Computed values

non-crystalline Hf33.33O66.67, rhenium incorporated on the hafnium site; HSE (remark: this method missed its lab check; a learned potential made the glass); standard deviation over sites of the vertical level above valence band (charge 0 to -1): 0.26 eV; standard deviation over sites of the vertical level above valence band (charge -1 to 0): 0.65 eV
non-crystalline N40O20Si40, carbon interstitial defect; HSE (remark: this method missed its lab check in oxides; a learned potential made the glass); standard deviation over sites of the vertical level above valence band (charge +2 to +1): 0.53 eV; standard deviation over sites of the vertical level above valence band (charge +1 to +2): 0.60 eV; standard deviation over sites of the vertical level above valence band (charge +1 to 0): 1.26 eV; standard deviation over sites of the vertical level above valence band (charge 0 to -1): 0.42 eV; standard deviation over sites of the vertical level above valence band (charge -1 to 0): 0.80 eV; standard deviation over sites of the vertical level above valence band (charge -2 to -1): 1.18 eV
amorphous La2Si2O7, C on O's site; HSE (remark: this method missed its lab check; a learned potential made the glass); standard deviation over sites of the vertical level above valence band (charge -2 to -1): 0.42 eV
amorphous SiO2, Sb on Si's site; HSE (remark: this method missed its lab check; a learned potential made the glass; HSE06 spreads holes too much in silica); standard deviation over sites of the vertical level above valence band (charge +1 to 0): 0.28 eV; standard deviation over sites of the vertical level above valence band (charge 0 to +1): 0.38 eV; standard deviation over sites of the vertical level above valence band (charge 0 to -1): 0.38 eV; standard deviation over sites of the vertical level above valence band (charge -1 to 0): 0.64 eV